Calculated properties

silicon-I, Sc_i, charge +1, spin 1, about C3v symmetry, nucleus: Sc with 10 Si at 2.50 to 2.82 Å, part of the defect and with the most spin / DD-PBE0 on HSE06 geometries (remark: transition-metal guests' couplings missed their lab check; the ground state is unsure; the orbital term is left out, and may be large) / Fermi contact hyperfine coupling of ⁴⁵Sc -12.2 MHz / anisotropic hyperfine constant b of ⁴⁵Sc (A∥ = a + 2b) -3.63 MHz